First-principles data

[optB86b-vdW] 3R-MoSSe (space group R3m), sheet, 2 layers (remark: doubtful): valence band maximum below the vacuum level = 4.67 eV
[PBE] monoclinic ZnH2SeO5 (space group C2/c, monoclinic): theoretical energy gap = 2.71 eV
[PBEsol] nickel diarsenide, thin (111)-oriented layer, approximately 10 Å thick, with Bi on the outermost As sites: density of states within about 0.2 eV of the Fermi energy = 0.639 states/eV per atom
[MACE-MPA-0 (machine-learned potential)] tetragonal TaSi5Ge6 (space group P-4m2, tetragonal), Ta_i⁰ center, 24-atom cell, chemical potentials of the pure elements: ΔE_f = -0.30 eV
[PBEsol] zirconium carbosulfide MAX phase (space group P63/mmc, hexagonal), (11-20) slab, 6.8 Å slab: specific surface energy = 2.48 J/m2
[PBEsol] orthorhombic ZrPtSi2 (space group Pmc21, orthorhombic): a-axis lattice constant = 3.041 angstrom, length of lattice vector b = 6.930 angstrom, lattice parameter c = 6.150 angstrom, ρ = 8.776 g/cm3, mean nearest-neighbor separation = 2.552 angstrom, shortest nearest-neighbor distance = 2.462 angstrom
[PBE+D3(BJ)] CdTeMoO6 (space group P-421m), sheet, 1 layer (remark: doubtful): reciprocal of the direction-averaged inverse hole effective mass = 7.980 mₑ
[PBE+D3(BJ)] orthorhombic ordered FeSe0.25Te0.75 (space group Amm2, orthorhombic): net magnetization = 0.96 μ_B/atom